First-principles data

SrAs2O6 in P-31m was studied in PBE0@PBE, where its calculated band-gap energy equals 6.4 eV.
ordered Hf$_{0.5}$Zr$_{0.5}$O$_2$ in C2/m (+1% (010) biaxial strain) was studied in HSE06@PBE, where its calculated minimum vertical band gap equals 5.433 eV.
Within GGA-PBE, V2Al in P42/mnm (-3.6% biaxial strain in the (001) plane, other dimensions held) is found to have an average nearest-neighbor distance of 2.431 Å, a shortest bond length from Al to its first coordination sphere of 2.483 Å and a maximum first-shell Al–neighbour separation r$_{max}$ of 2.818 Å.
Within PBE0@PBE, ordered In$_{0.5}$Ga$_{0.5}$S in P$\bar{6}$m2 is found to have a calculated minimum vertical band gap of 2.522 eV.